DFT results

SiH(NMe2)3 adsorbed on hydroxylated hexagonal La2O3(0001), with 10.0 OH per nm², coverage 0.83 per nm², intact
functional: rev-vdW-DF2//r2SCAN+rVV10
remark: not checked against measurements; one of several forms of this termination; the surface is metastable, as it has a lower form
adsorption energy (negative if bound): -0.68 eV

amorphous Ga-Zn mixed oxide with a molar Ga-to-Zn ratio of 1:2, Zn atom (neighbours O at 1.90, 1.98 and 2.10 Å; H at 1.68 Å; nearest metal Zn at 2.78 Å; 1.68 Å from the defect) at an O vacancy holding one H (charge 0; as H on metal; the missing O was bonded to 1 Ga and 3 Zn; nearest metals Ga at 2.0 Å, Zn at 2.0 Å, Zn at 2.3 Å, Zn at 2.6 Å and Ga at 3.5 Å)
functional: DFT (r2SCAN)
remark: a learned potential made the glass; this form is never the stable one in HSE06
net s spin on the atom (in its PAW sphere): 0.004 electrons
net p spin on the atom (in its PAW sphere): 0.005 electrons
net d spin on the atom (in its PAW sphere): 0.002 electrons

a free-standing (110) film of 7 cation layers cut from monoclinic (P21/c) Hf0.5Zr0.5O2, Hf and Zr in alternate planes, bare
functional: r2SCAN+rVV10
remark: not checked against measurements
surface energy (mean of both faces): 1.97 J/m²
energy relative to the bulk monoclinic (P21/c) phase: 671.9 meV per cation
energy of the crystal that it was cut from relative to the bulk monoclinic (P21/c) phase: 0.4 meV per cation
magnitude of the difference between its faces' vacuum levels: 0.14 eV

surface-hydroxylated m-ZrO2(-111) (4.5 OH_br/nm²), F atom (bonded to Zr of the surface; one of 2 alike) of reacted XeF2 (split into Xe (with no bond to the surface) and 2 × F (on Zr)), coverage 0.75 per nm²
functional: r2SCAN ΔSCF on r2SCAN+rVV10 geometries
remark: its lab check passed, but had no case like this; other products may be lower
core-level F 1s binding energy (from the vacuum level of the adsorbate-free surface, calibrated to one measured line): 688.24 eV

3C-SiC (F-43m) with Ga on 1.56% of the Si sites (7.6×10²⁰ cm⁻³), periodic array of neutral dopants, at the undoped r2SCAN lattice, no spin-orbit coupling
functional: TASK on r2SCAN geometries
remark: not checked against measurements
band velocity relative to the undoped band's (corrected for the array's band folding, at the Fermi surface): 0.89
spectral weight kept by the unfolded band (at the Fermi surface): 77 %
share of the band on Ga (at the Fermi surface): 4.5 %
share of the band on the replaced atom before doping (at the Fermi surface): 0.4 %

bilayer PtS2 (antiparallel, AbC AcB stacking), sites lettered from the bottom, anions in capitals, doped by two symmetric gates, carriers at 300 K, atoms held fixed
functional: DFT-LDA
remark: not checked against measurements; rough if the carriers fill a light pocket
Fermi level minus the valence band maximum with 3×10¹³ holes per cm²: 14 meV
Fermi level minus the valence band maximum with 1×10¹³ holes per cm²: 48 meV
Fermi level minus the valence band maximum with 0.3×10¹³ holes per cm²: 81 meV
Fermi level minus the conduction band minimum with 0.3×10¹³ electrons per cm²: -59 meV
Fermi level minus the conduction band minimum with 1×10¹³ electrons per cm²: -24 meV
Fermi level minus the conduction band minimum with 3×10¹³ electrons per cm²: 14 meV

BO on Al/Ir-terminated IrAl(110)
functional: rev-vdW-DF2
net Bader charge on the adsorbate: -0.46 e
work function change on adsorption (one adsorbate per 1.02 nm²): 0.14 eV
highest harmonic wavenumber of the adsorbate: 1544 cm-1

amorphous InGaZnO_x (In/Ga/Zn molar ratio 3/1/2), Ga atom (bonded to 4 O; 3.53 Å from the defect) at an O vacancy holding one H (charge +1; as H on metal; the missing O was bonded to 2 In, 1 Ga and 1 Zn; nearest metals Zn at 1.8 Å, In at 2.0 Å, In at 2.1 Å, Ga at 2.8 Å and Ga at 3.5 Å)
functional: DFT (r2SCAN)
remark: such values missed their lab check; a learned potential made the glass
quadrupole coupling C_Q of ⁷¹Ga: 18.7 MHz
field-gradient asymmetry η: 0.65

elementary step SiH2I* + * → SiH2* + I* on Mo3Si(110) with Si termination
functional: rev-vdW-DF2
remark: this method missed its lab check
activation barrier from the adsorbed reactant: 0.21 eV

CCHCCHO adsorbed on Ru(10-11)
functional: rev-vdW-DF2
shortest bond from adsorbate C to surface Ru: 2.07 Å
shortest bond from adsorbate O to surface Ru: 2.08 Å
longest C-C bond length within the adsorbate: 1.47 Å
C-H bond length within the adsorbate: 1.10 Å
C-O bond length within the adsorbate: 1.28 Å

gas-phase abstraction from SiH3N(CH3)2 by atomic chlorine to form SiH2N(CH3)2 and HCl
functional: r2SCAN-D4//ωB97X-D3(BJ)
reaction enthalpy at 298 K: -75.4 kJ/mol

gaseous W(C6H9)(C5H5)(CO)2 (C6H9 has SMILES C1=CCCC[CH-]1), from the crystal with space group P21/c, 4 formula units per primitive cell, hypothetical packing copied from the Cr analogue
functional: rev-vdW-DF2
dipole moment: 4.84 D
mean W-C bond length: 2.265 Å